Formula & Case & Method & Result \\
\hline
atomic Ni on Si-terminated NiSi$_2$(111) with 7.8 Si per nm² preadsorbed & 1.15 nm² cell & rev-vdW-DF2 & shortest Ni–Si bond length between adsorbate and surface 2.21 Å; shortest adsorbate-surface Ni-Ni bond length 2.57 Å \\
Ni(CH3CH(CH3)NCHCHNC(CH3)CH3) adsorbed on Ni/Si-terminated NiSi(010) (axes b < a < c) & - & rev-vdW-DF2 & shortest Ni–Si bond length between adsorbate and surface 2.20 Å; shortest adsorbate-surface Ni-Ni bond length 2.41 Å; shortest C–Si bond length between adsorbate and surface 1.98 Å; shortest N–Si bond length between adsorbate and surface 1.82 Å; shortest C–Ni bond length between adsorbate and surface 2.20 Å; largest C-C bond length inside the adsorbate 1.54 Å \\